When GeSeS in No. 6 is calculated with r²SCAN+D4, the formation energy is -0.30 eV per atom.

When La₂GaGe₂ (lanthanum gallium germanide) in No. 63 is calculated with r²SCAN, the formation energy is -0.85 eV per atom.

When NaInCr₂O₈·2H₂O in No. 12 is calculated with r²SCAN, the formation energy is -1.61 eV per atom.

When NaAuBr₄ (sodium gold bromide) in No. 2 is calculated with r²SCAN+rVV10, the formation energy is -0.73 eV per atom.

When HfTiH6 in Pmna is calculated with r²SCAN, the formation energy is -0.27 eV per atom.

We ran r²SCAN on Sr₂OsO₅ (strontium osmium oxide) in No. 15 and found that its formation energy is -2.22 eV per atom.

We ran GGA-PBE on CaSiB2O6 in I-42d and found that its formation energy is -2.64 eV per atom.

We ran r²SCAN on RbMgVO4 in P63 and found that its formation energy is -2.68 eV per atom.

We ran r²SCAN+U on Fr₃NiCl₅ (francium nickel chloride) in No. 12 and found that its formation energy is -1.79 eV per atom.

We ran r²SCAN on CuSi4P3 in Amm2 and found that its formation energy is -0.19 eV per atom.

We ran GGA-PBE on Pt₃Cu₃Al₂ intermetallic in No. 224 and found that its formation energy is -0.54 eV per atom.

When CuLi₂AsO₄ in No. 31 is calculated with GGA-PBEsol, the formation energy is -1.52 eV per atom.